DFT results

At the DFT (PBE) level, gallium vanadate (Cmmm) shows a hole mass (harmonic mean over directions) of 1.925 m_e.